First-principles data

reaction Ti(N(CH3)2)3(Cp)* → Ti(cyclo[CCHCHCHCH])(N(CH3)2)3* + H* on Si-terminated C54-TiSi2(111) precovered with 7.7 CH3 per nm², lateral cell area: 1.82 nm² by harmonic transition-state theory on optB88-vdW//rev-vdW-DF2 (remark: the same calculation in rev-vdW-DF2 missed its lab check on clean surfaces' barriers; the barrier may be too high, as the path starts above the reactants' lowest state; the surface itself rearranges; the layer rearranges into a higher form than its reference, and a lower one may exist; may be too fast, as any rise to the separated fragments isn't counted) -> log10 of the reactive uptake coefficient at 300 °C, excluding site blocking by the layer -27.4
BiSbTe₃ (space group No. 10), erbium at the bismuth position (ErBi), chemically ordered alloy by r2SCAN+rVV10 -> nearest-neighbour Er–Te distance, charge state 0 3.06 angstrom, magnitude of the Er displacement from its lattice site for defect charge 0 0.16 angstrom
Ru substituting for Co at the Σ5 (310)[001] symmetric tilt grain boundary in fluorite CoSi2, 1.12 solute atoms per nm² by r2SCAN (remark: not checked against measurements; a lower structure may exist) -> segregation energy at the most favorable site relative to the corresponding bulk CoSi₂ site, negative if segregating -1.34 eV
amorphous In-Ga-Zn oxide (In:Ga:Zn = 2:1:2), O atom (bonded to 1 In, 1 Ga and 2 Zn; 3.87 Å from the defect) at interstitial H (charge +1; as a hydroxyl; nearest metals Zn at 2.5 Å, Ga at 2.5 Å, Zn at 2.5 Å, In at 2.7 Å and In at 2.7 Å) by HSE06 on r2SCAN geometries (remark: such values missed their lab check; a learned potential made the glass; includes a lasting rearrangement of the glass) -> nuclear quadrupole coupling constant C_Q of ¹⁷O 2.61 MHz
beta-Si₃N₄, magnesium–silicon defect pair (MgSi–SiN), charge 0, spin 1/2, on the N site with 3 Si at a mean 1.73 Å, about Cs symmetry, nucleus: Si with 3 N at 1.87 to 1.99 Å, part of the defect, 4.6 Å from the atom with the most spin by r2SCAN on HSE06 geometries -> site spin magnetisation (Voronoi-cell integration) 0.001 electrons
ScAl₃ (space group No. 221), beryllium at the scandium position (BeSc) by optB86b-vdW on r2SCAN geometries (remark: not checked against measurements) -> dissolution energy of Be with elemental bulk Be and Sc as reference states 3.47 eV
HF-assisted hydrolysis of the Si–Cl bond in Si(OH)₃-Cl in aqueous solution, direct mechanism with no adduct intermediate, 3 additional explicit waters, etchant concentration 1 mol/L by ωB97M-V/SMD//B3LYP-D4 (remark: this method missed its lab check) -> ΔG of the reactant complex vs. separated reactants (25 °C) 20.1 kJ/mol
decomposition of adsorbed MoCl₄ to adsorbed MoCl₃ and adsorbed Cl on silicon-terminated tetragonal MoSi₂(112) with 8.1 preadsorbed chlorine atoms per square nanometer, lateral cell area: 1.24 nm² by harmonic transition-state theory on rev-vdW-DF2 (remark: this method missed its lab check on clean surfaces' barriers; the layer has a lower arrangement that the search missed; the surface itself rearranges; may include a further rebuilding of the surface; no saddle, and the path may rise further; may be too fast, as any rise to the separated fragments isn't counted) -> log10 of the reactive uptake coefficient at 300 °C, excluding site blocking by the layer -18.6
polar orthorhombic HfO₂ (space group 29) with cation-site Gd at 6.25% and compensating O vacancies on 1.56% of the O sublattice, +1% biaxially strained (111) film, disorder represented by a single Hf₃₀Gd₂O₆₃ SQS, concerted polarization flip along the tetragonal pathway by r2SCAN+rVV10 -> average anion displacement relative to the cations 0.521 angstrom, path-averaged effective charge of an anion -1.94 e
SH/H-terminated Ge(100)-(2×1) (one of each per dimer, all SH on the same side of the dimer row), band of the bend of SH bonded to Ge (3 modes per cell) at the reacting site before the step S-H* + Hf(NMe2)4 → S-Hf(NMe2)3* + HNMe2, A_cell = 1.3 nm² by r2SCAN+rVV10 (remark: not checked against measurements) -> integrated IR absorption intensity per cell, polarised along the surface normal 4.3 km/mol
Mg substituting for Cu at the Σ5 (310)[001] symmetric tilt grain boundary in θ-CuAl2, areal solute density 1.1 atoms/nm² by r2SCAN + Landauer transport (remark: this method missed its lab check on pure metals' clean boundaries; may include another fault beside the boundary; may not be converged) -> RA_doped − RA_clean 0.081 fΩ m², area-normalized resistance 0.583 fΩ m², ⟨R⟩, average electron reflection probability 35.1 %, Landauer–Büttiker conductance per unit area 0.6013 ×10¹⁵ S/m²
Zr (space group No. 194), substitutional V on the Zr site at a prismatic ⟨a⟩ edge dislocation, Burgers vector b = 1/3⟨11-20⟩, dislocation line ∥ [0001], glide plane (1-100), defect spacing along the line 10.2 Å by PBEsol (remark: the same calculation in r2SCAN missed its lab check in other metals) -> dislocation binding energy Eb (Eb > 0 means attraction) 0.67 eV
amorphous In-Ga oxide (In:Ga = 1:2), O atom (bonded to 3 In and 1 Ga; 3.28 Å from the defect) at an O vacancy (charge 0; the missing O was bonded to 1 In and 2 Ga; nearest metals Ga at 1.5 Å, In at 1.9 Å, Ga at 2.4 Å, In at 3.2 Å and Ga at 3.6 Å) by HSE06 on r2SCAN geometries (remark: such values missed their lab check; a learned potential made the glass) -> nuclear quadrupole coupling constant C_Q of ¹⁷O 2.98 MHz
bare low-quartz SiO₂(0001) closed by Si-O-Si bridges, band of the symmetric C-H stretch of CH3 bonded to N (2 modes per cell) at the reacting site after the step SiMe3(NMe2) → SiMe3* + NMe2*, A_cell = 1.4 nm² by PBEsol (remark: the product may have lower forms) -> average length of the stretching bonds 1.109 angstrom
Pca21-phase HfO₂ doped with 3.12% Al and 3.12% Y (cation-site basis) and containing 1.56% compensating O vacancies (O-site basis), stress-free, one Hf₃₀AlYO₆₃ SQS, homogeneous ferroelectric reversal, oxygen shifting across the cation planes via the Pbcm phase by LDA (remark: the same calculation in r2SCAN+rVV10 missed its lab check; real films switch at far lower fields) -> intrinsic switching field from the maximum slope of the energy path, forward 16.4 MV/cm, intrinsic coercive field from the maximum slope of the switching path, backward 16.3 MV/cm
an antiparallel bilayer of MgI2 sliding from AbC AcB to AbC BaC stacking, sites lettered from the bottom, anions in capitals by rev-vdW-DF2 (remark: not checked against measurements; sensitive to the choice of valence shells) -> EDW (shear wall, FK model) 0.435 eV/nm, FK-model line energy of a tensile stacking boundary 0.715 eV/nm, FK-model width of a tensile domain boundary 5.33 nm